Calculated properties

We ran r2SCAN meta-GGA on RhThGe in Cmcm, no. 63 and found that its density ρ is 10.56 g/cm³, its E_compound − E_competing phases is 10 meV per atom, its E_coh per atom is 6.07 eV/atom and its DOS at EF is 0.78 per eV per atom. When Cd2EuBa in Fm-3m, no. 225 is calculated with r2SCAN meta-GGA, the density ρ is 6.26 g/cm³, the E_coh per atom is 1.92 eV/atom and the DOS at EF is 0.675 per eV per atom. We ran r2SCAN+U on KFe4Nb3O12 in P1 and found that its density ρ is 4.72 g/cm³. When FeNiCs2O4 in Cm, no. 8 is calculated with r2SCAN+rVV10, the density ρ is 5.21 g/cm³, the E_compound − E_competing phases is 32 meV per atom and the E_coh per atom is 4.42 eV/atom. When LaLiS2 in P2_12_12_1, no. 19 is calculated with r2SCAN meta-GGA, the density ρ is 3.57 g/cm³ and the E_coh per atom is 4.93 eV/atom. We ran r2SCAN+U on OsCrCa2O6 in P2_1/c, no. 14 and found that its density ρ is 6.23 g/cm³ and its E_compound − E_competing phases is -31 meV per atom. When LuTl2NaF6 in Fm-3m, no. 225 is calculated with r2SCAN meta-GGA, the density ρ is 7.17 g/cm³, the E_compound − E_competing phases is 15 meV per atom and the E_coh per atom is 4.59 eV/atom. When MnGdO4 in I4_1/amd, no. 141 is calculated with r2SCAN+U, the density ρ is 5.66 g/cm³ and the E_compound − E_competing phases is 106 meV per atom. When chromium trisulfide in Im-3, no. 204 is calculated with DFT (PBE), the density ρ is 3.83 g/cm³, the E_compound − E_competing phases is 187 meV per atom, the E_coh per atom is 3.65 eV/atom and the DOS at EF is 0.29 per eV per atom. When Rb3Cs3Br4Cl2 in C2/m, no. 12 is calculated with DFT (PBE), the density ρ is 3.23 g/cm³, the E_compound − E_competing phases is 9 meV per atom and the E_coh per atom is 2.92 eV/atom. When Ca2CuZn in Amm2 is calculated with r2SCAN meta-GGA, the density ρ is 3.48 g/cm³, the E_compound − E_competing phases is 4 meV per atom, the E_coh per atom is 2.56 eV/atom and the DOS at EF is 0.62 per eV per atom. We ran r2SCAN meta-GGA on beta-ZnNi in Pm-3m, no. 221 and found that its density ρ is 8.90 g/cm³, its E_compound − E_competing phases is 11 meV per atom, its E_coh per atom is 3.31 eV/atom and its DOS at EF is 0.39 per eV per atom. When nickel tungstate in P2/c, no. 13 is calculated with r2SCAN meta-GGA, the density ρ is 8.00 g/cm³ and the E_compound − E_competing phases is -59 meV per atom. We ran r2SCAN+U on WMnZn2O6 in R3, no. 146 and found that its density ρ is 7.06 g/cm³ and its E_compound − E_competing phases is 91 meV per atom. We ran r2SCAN meta-GGA on V2O3 in C2/c and found that its density ρ is 5.02 g/cm³, its E_compound − E_competing phases is -38 meV per atom, its E_coh per atom is 6.21 eV/atom and its DOS at EF is 0.41 per eV per atom. In the lab, it shows a cohesive energy of 6.1761 eV per atom (monoclinic, 0 K). In the lab, V2O3 (R-3c) shows a density of 4.87 g/cm³ (293 K). When Mn3BaO4 in P2_1, no. 4 is calculated with r2SCAN+U, the density ρ is 4.80 g/cm³. When MnSc2Si2 in P4/mbm, no. 127 is calculated with r2SCAN meta-GGA, the density ρ is 3.89 g/cm³, the E_compound − E_competing phases is 21 meV per atom, the E_coh per atom is 4.86 eV/atom and the DOS at EF is 0.42 per eV per atom. We ran r2SCAN meta-GGA on IrCsS2 in R3m, no. 160 and found that its density ρ is 7.14 g/cm³ and its E_compound − E_competing phases is 9 meV per atom. We ran r2SCAN meta-GGA on AuLiCs2I6 in I4/mmm, no. 139 and found that its density ρ is 4.75 g/cm³, its E_compound − E_competing phases is 53 meV per atom and its E_coh per atom is 2.41 eV/atom. We ran DFT (PBE) on RuAl6 in Cmcm and found that its density ρ is 3.93 g/cm³, its E_compound − E_competing phases is -1 meV per atom, its E_coh per atom is 4.23 eV/atom and its DOS at EF is 0.29 per eV per atom. When beryllium phosphorus nitride in I-42d, no. 122 is calculated with DFT (PBE), the density ρ is 3.47 g/cm³, the E_compound − E_competing phases is 127 meV per atom and the E_coh per atom is 5.08 eV/atom. When EuSiSe3 in P-1, no. 2 is calculated with r2SCAN+rVV10, the density ρ is 5.09 g/cm³, the E_compound − E_competing phases is 46 meV per atom and the E_coh per atom is 4.27 eV/atom. We ran r2SCAN meta-GGA on Tc3Li5O13 in P2_1, no. 4 and found that its density ρ is 2.95 g/cm³, its E_compound − E_competing phases is 70 meV per atom and its E_coh per atom is 4.81 eV/atom. We ran r2SCAN+U on VMn2O4 in Imma, no. 74 and found that its density ρ is 4.77 g/cm³ and its E_compound − E_competing phases is 9 meV per atom.